{"compound": "freestanding Hf0.5Zr0.5O2 membrane with (110) faces and 3 cation layers, derived from the tetragonal P42/nmc polymorph", "system": "3.6 x 3.6 x 5.2 Å reference cell for hkl, interleaved Hf and Zr planes, uncovered surfaces", "method": "r2SCAN+rVV10", "remark": "not checked against measurements; the film left that phase as it relaxed, and what it became depends on the search", "effective coordination number (ECN) in cation layer 1 from the surface, top and bottom averaged": 4.7, "effective coordination number (ECN) in cation layer 2 from the surface, top and bottom averaged": 5.5}
{"compound": "isolated slab with 6 metal-atom layers built from bulk P21/c HfO2 in the (001) orientation", "system": "O → NH substitution, 2 per 26 Å² on each side", "method": "r2SCAN+rVV10", "remark": "not checked against measurements", "effective coordination number (ECN) in cation layer 1 from the surface, top and bottom averaged": 5.0, "effective coordination number (ECN) in cation layer 2 from the surface, top and bottom averaged": 6.6, "effective coordination number (ECN) in cation layer 3 from the surface, top and bottom averaged": 6.7}
{"compound": "isolated slab with 3 metal-atom layers built from bulk P21/c ZrO2 in the (001) orientation", "system": "zero adsorbate coverage", "method": "r2SCAN+rVV10", "remark": "not checked against measurements; it may have no barrier to the lower form; only metastable", "effective coordination number (ECoN) of cation layer 1 from the higher-vacuum-level surface": 4.9, "effective coordination number (ECoN) of cation layer 2 from the higher-vacuum-level surface": 6.3, "effective coordination number (ECoN) of cation layer 3 from the higher-vacuum-level surface": 4.9}